DFT results

compound & case & functional & remark & activation energy (E$_{a}$) relative to the adsorbed reactant state [eV] & reverse activation barrier from the separately adsorbed products [eV] \\
\hline
reaction SiH4* → SiH3* + H* on Si-terminated CoSi2(111) precovered with 2.7 Me-amd per nm² & 1.49 nm² cell, Me-amd: N,N'-dimethylacetamidinate & optB88-vdW//rev-vdW-DF2 & the same calculation in rev-vdW-DF2 missed its lab check on clean surfaces' barriers; the layer rearranges into a lower form than its reference; the layer has a lower arrangement that the search missed; counts from the reactant's rearranged layer & 0.99 & 1.88 \\